{"formula": "NaCu2S2", "sg": "R3m", "case": "wavelength: 633, thickness: 10", "xc": "r²SCAN, from the optical spectrum", "conduction-electron plasma energy [eV]": 3.35}
{"formula": "Ho2MgTiO6", "sg": "P21", "xc": "HSE06 hybrid DFT", "remark": "4f levels left out", "computed minimum direct energy gap [eV]": 3.74}
{"formula": "chalcopyrite ZnSiAs2", "case": "temperature: 300", "xc": "PET-OMat, anharmonic (SCPH), static frequency at 300 K, on a structure that the potential relaxed and DFT didn't", "static frequency of the lowest-lying zone-centre optic mode at room temperature by SCPH with a machine-learning interatomic potential [1/cm]": 70}
{"formula": "LiBaBi2Br", "sg": "P4/nmm", "xc": "r²SCAN+rVV10", "theoretical density [g/cm3]": 6.97, "cohesive energy (E_coh) [eV per atom]": 3.26, "total density of states (TDOS) at EF [per eV per atom]": 0.358}
{"formula": "Li3Ag2B2", "sg": "R-3m", "xc": "r²SCAN+rVV10", "total magnetic moment per atom [μB/atom]": 0.00}
{"formula": "LiZnSiPN4", "sg": "I-4", "xc": "r²SCAN+rVV10", "E_form [eV per atom]": -1.01}
{"formula": "AgAsS", "sg": "Pnma", "xc": "r2SCAN meta-GGA", "total magnetic moment per atom [μB/atom]": 0.00}
{"formula": "RbNa2B3O6", "sg": "Cc", "xc": "r2SCAN meta-GGA", "lowest zone-center optical phonon frequency [1/cm]": 50}
{"formula": "MgScS2", "sg": "R-3m", "xc": "r2SCAN meta-GGA", "computed E_gap [eV]": 0.00}
{"formula": "RbLiPb2Te3", "sg": "R3m", "case": "gap: own, wavelength: 589, thickness: 500", "xc": "r²SCAN+rVV10", "birefringence at a wavelength of 589 nm": 0.877}
{"formula": "InSb2Se4Cl", "sg": "C2/m", "xc": "HSE06 hybrid DFT", "computed minimum direct energy gap [eV]": 1.70}
{"formula": "Na4CuAgAs2", "sg": "Pmma", "xc": "r²SCAN+rVV10", "theoretical density [g/cm3]": 4.00, "formation energy ΔEcp relative to the most competing phases [meV atom⁻¹]": 9, "cohesive energy (E_coh) [eV per atom]": 2.68}